DFT results

| Crystal | Symmetry | Case | Method | Remark | Surface energy [J/m²] |
|---|---|---|---|---|---|
| SnCuRhMg | F4̄3m | (110) surface plane, 4.4 Å slab | BEEF-vdW | doubtful: it includes the strain energy of another functional's geometry | 0.9 |